First-principles data

Crystal & Space group & System & Functional & Remark & Result \\
\hline
bare Mo(110) & - & C atom (bonded to H, 2 C and Ru; one of 4 alike) of intact adsorbed tricarbonyl(1,3-cyclohexadiene)ruthenium, coverage 0.89 per nm² & RPBE ΔSCF on r2SCAN+rVV10 geometries & not checked against measurements; a charge-transfer final state, so the main line may lie higher & core-level C 1s binding-energy shift (relative to C bonded to H, 2 C and Ru in gaseous Ru(chd)(CO)3, 1.43, 1.51 and 2.22 Å from its heavy neighbours, after adding the adsorbate-free surface's work function) -1.55 eV \\
bare (001)-oriented monoclinic HfO$_2$ surface & - & ordered monolayer of the amine C10H6F17N (R-NH2 → RNH2*, R = 1H,1H,2H,2H-perfluorodecyl) & rev-vdW-DF2 & not checked against measurements; a small difference, which magnifies errors; at one density or more, includes a rearrangement of the surface & incremental reaction energy per added molecule (1.90 → 2.53 nm⁻², negative if exothermic) -3.1 eV; incremental reaction energy per added molecule (2.53 → 3.79 nm⁻², negative if exothermic) -1.8 eV \\
β-Si$_3$N$_4$ & P6$_3$/m & Sc$_\text{Si}$ center, q = -1 & r2SCAN & such values missed their lab check & initial-state N 1s core-level binding-energy shift relative to the perfect crystal, averaged over 2 atoms 2.0 Å from the defect center (3rd highest value among 3 site types at that distance) -1.76 eV; N 1s BE(defective) − BE(pristine), initial state only, single atom, 2nd highest value of 3 kinds of site at 2.0 Å from the defect centre -1.64 eV; initial-state N 1s BE shift vs. pristine bulk (one atom at 2.0 Å from the defect center, highest-valued of 3 distinct environments there) -1.51 eV; N 1s initial-state CLS (binding-energy scale, perfect-crystal reference) of one atom at a distance of 2.9 Å from the defect centre -0.15 eV; N 1s initial-state CLS (binding-energy scale, perfect-crystal reference) of one atom at a distance of 3.2 Å from the defect centre -0.31 eV; N 1s initial-state CLS (binding-energy scale, perfect-crystal reference) of one atom at a distance of 3.4 Å from the defect centre -0.36 eV \\
dimerized Si(100) (2×1) with a monolayer of Cl, one on each dimer atom & - & C atom (in CH3; bonded to 3 H, and to Si of the surface) of reacted HfCp2Me2 (split into C11H13ClHf (with Cl from the slab, with no bond to the surface) and CH3 (on Si)), surface coverage 0.85 nm⁻² & r2SCAN ΔSCF on r2SCAN+rVV10 geometries & not checked against measurements; other products may be lower & core-level C 1s binding-energy shift (relative to C bonded to 3 H and Hf in gaseous HfCp2Me2) 0.62 eV; initial-state part of the C 1s shift (relative to C bonded to 3 H and Hf in gaseous HfCp2Me2) 2.11 eV; final-state (screening) part of the C 1s shift (relative to C bonded to 3 H and Hf in gaseous HfCp2Me2) -1.49 eV \\
zinc-blende SiC & - & Sb$_\text{Si}$ center, 1×10²⁰ cm⁻³ of defects in the +1 charge state, neglecting phonon-carrier scattering & PBEsol (partly with r2SCAN force constants) + T-matrix and Boltzmann transport & the same calculation in r2SCAN missed its lab check on dopants that give free carriers; may not be converged in the phonon mesh; from a small supercell, whose images affect the defect strongly & lattice thermal conductivity at 300 K with defect scattering from the mass difference only 192 W/m-K \\
wurtzite ZnO with Ca on 25% of the cation sites & - & stress-free, one quasi-random Zn36Ca12O48 cell, single domain & r2SCAN & the same calculation in r2SCAN+rVV10 missed its lab check & d33 32.9 pm/V; d31 -13.7 pm/V; d15 -12.0 pm/V; d33,f piezo coefficient of a clamped thin film (c-axis direction) 12.89 pm/V \\
a-InGaZnO$_4$ obtained at a quenching rate of 270 K ps⁻¹ & - & O atom (bonded to 2 In and 2 Ga; 3.58 Å from the defect) at interstitial H (charge +1; as a hydroxyl; nearest metals Zn at 2.3 Å, In at 2.6 Å, Ga at 2.6 Å, Zn at 2.7 Å and In at 3.0 Å) & LAK on r2SCAN geometries & such values missed their lab check; a learned potential made the glass & C_Q(¹⁷O) 4.22 MHz \\
amorphous Al$_2$O$_3$ with 7.2 OH/nm² & - & WCl5 adsorbed on a full inhibitor layer of bis(dimethylamino)dimethylsilane (bound by SiMe2(NMe2)2 + H* → SiC4H12N* + C2H7N; 1.8 per nm²), less one molecule per cell,, simulation cell cross-section 1.11 nm² & HSE06-D3(BJ)//r2SCAN+rVV10 & not checked against measurements; includes a rearrangement of the surface; one patch of a glass that a learned potential made; the slab has a lower form & E$_{ads}$ of the molecule (negative = bound) -2.11 eV \\